With PBEsol, we obtain for CaRhSn3 [I4mm] a heat of formation of -0.52 eV atom⁻¹.
With PBEsol, we obtain for Zr4C2SbTe [P-6m2] a heat of formation of -0.95 eV atom⁻¹.
With AM05, we obtain for MgZn5Se6 [P3m1] (remark: doubtful: it includes the strain energy of another functional's geometry) a heat of formation of -0.73 eV atom⁻¹.
With r2SCAN+rVV10, we obtain for CaZnO2 [P-4m2] a heat of formation of -2.32 eV atom⁻¹.